Simulation summary

formula & system & functional & remark & vacuum-referenced VBM of the slab's upper half [eV] & LUMO level of the upper half of the slab relative to vacuum [eV] \\
\hline
initially bare β-Si$_{3}$N$_{4}$(10$\bar{1}$0) surface after substitution of 3 Cl for each of 1.5 N atoms per nm² & 1.32 nm² cell & r2SCAN+rVV10 & a rebuilt layer, which a real surface needn't reach & -5.66 & -2.58 \\